Formula	Space group	Functional	Result
C7H10BrNO4S	P-1	r2SCAN+rVV10	electrons per atom (filled shells, N 2p) 3.9; band centre from the valence band top (filled shells, N 2p) -7.63 eV; electrons per atom (filled shells, S 3p) 1.3; band centre from the valence band top (filled shells, S 3p) -7.03 eV; electrons per atom (filled shells, Br 4p) 5.0; band centre from the valence band top (filled shells, Br 4p) -2.02 eV
C<sub>4</sub>H<sub>10</sub>HgS<sub>2</sub>	C2/c, no. 15	r2SCAN+rVV10	mean Bader basin volume (Hg) 24.5 Å³; mean Bader basin volume (C) 9.4 Å³; mean Bader basin volume (H) 6.6 Å³; mean Bader basin volume (S) 24.4 Å³